Computed values

| compound | system | functional | remark | change in adsorption energy relative to the clean surface (positive = weaker binding) [eV] |
|---|---|---|---|---|
| Rh(CH2CHCH2)3 adsorbed on Rh(211) already carrying 7.9 O adatoms per square nanometre | slab area 1.78 × 10⁻¹⁴ cm² per cell | optB88-vdW//rev-vdW-DF2 | the same calculation in rev-vdW-DF2 missed its lab check on clean surfaces; an adsorbed state may be short-lived; it may split as it lands; it binds differently on the clean surface | 2.17 |
| Mo(CH2CHCH2)Cp(CO)2 adsorbed on Mo(321) precovered with 1.8 CH2CHCH2 per nm² | 1.67 nm² cell | optB88-vdW//rev-vdW-DF2 | the same calculation in rev-vdW-DF2 missed its lab check on clean surfaces; the layer rearranges into a higher form than its reference, and a lower one may exist; an adsorbate's ring lies on the surface, and has nearly left its metal; an adsorbed state may be short-lived; the search may have missed a lower arrangement of the layer | 0.51 |
| SiH2I2 adsorbed on Si-terminated MnP-type RhSi(011) (axes b < a < c) precovered with 8.2 I per nm² | 1.58 nm² cell | r2SCAN+rVV10//rev-vdW-DF2 | the same calculation in rev-vdW-DF2 missed its lab check on clean surfaces; an adsorbed state may be short-lived; it may split as it lands; it binds differently on the clean surface | 0.25 |
| Ru(cymene)(tmm) adsorbed on Ru(0001) precovered with 10.1 H per nm² | 1.59 nm² cell, cymene: p-cymene, tmm: trimethylenemethane | r2SCAN+rVV10//rev-vdW-DF2 | the same calculation in rev-vdW-DF2 missed its lab check on clean surfaces; the search may have missed a lower arrangement of the layer | 0.48 |
| CH2 adsorbed on Ir(111) precovered with 1.9 hfac per nm² | 1.61 nm² cell, hfac: hexafluoroacetylacetonate | optB88-vdW//rev-vdW-DF2 | the same calculation in rev-vdW-DF2 missed its lab check on clean surfaces; an adsorbed state may be short-lived; the clean surface's cell may differ in width | -0.03 |
| Cu(dmap) adsorbed on Al-terminated θ-CuAl2(001) precovered with 10.9 O per nm² | 1.83 nm² cell, dmap: 1-dimethylamino-2-propoxide | rev-vdW-DF2 | this method missed its lab check on clean surfaces; the surface itself rearranges; the layer rearranges into a lower form than its reference; the clean surface's cell may differ in width; it binds differently on the clean surface | 0.03 |
| atomic I adsorbed on Co/Si-terminated CoSi(100) precovered with 2.6 acac per nm² | 1.56 nm² cell, acac: acetylacetonate | optB88-vdW//rev-vdW-DF2 | the same calculation in rev-vdW-DF2 missed its lab check on clean surfaces; the layer rearranges into a higher form than its reference, and a lower one may exist; the clean surface's cell may differ in width | 0.29 |
| ScI3 adsorbed on Al/Sc-terminated Al3Sc(111) precovered with 8.6 CH3 per nm² | 1.16 nm² cell | r2SCAN+rVV10//rev-vdW-DF2 | the same calculation in rev-vdW-DF2 missed its lab check on clean surfaces; it binds differently on the clean surface | 2.16 |
| adsorbed Si3H8 on Si-terminated Mo3Si(110) carrying 5.9 pre-adsorbed I per nm² | slab area 1.35 × 10⁻¹⁴ cm² per cell | optB88-vdW//rev-vdW-DF2 | the same calculation in rev-vdW-DF2 missed its lab check on clean surfaces; it may split as it lands; it binds differently on the clean surface | 1.45 |
| AlH(CH3)2 adsorbed on Al-terminated γ-TiAl(110) precovered with 3.7 CH3CH(CH3)O per nm² | 1.37 nm² cell | r2SCAN+rVV10//rev-vdW-DF2 | the same calculation in rev-vdW-DF2 missed its lab check on clean surfaces; an adsorbed state may be short-lived; the search may have missed a lower arrangement of the layer; the slab's lower magnetic state isn't used; it binds differently on the clean surface | 0.20 |
| MoO2Cl2 adsorbed on Si-terminated tetragonal MoSi2(112) precovered with 6.5 CH3 per nm² | 1.24 nm² cell | RPBE//rev-vdW-DF2 | the same calculation in rev-vdW-DF2 missed its lab check on clean surfaces; the surface itself rearranges; the layer rearranges into a higher form than its reference, and a lower one may exist; it may split as it lands; an adsorbed state may be short-lived; the layer has a lower arrangement that the search missed; may include a further rebuilding of the surface | 1.39 |
| SiHI2 adsorbed on Si-terminated CoSi2(111) precovered with 1.8 PF3 per nm² | 1.12 nm² cell | rev-vdW-DF2 | this method missed its lab check on clean surfaces; an adsorbed state may be short-lived | -0.02 |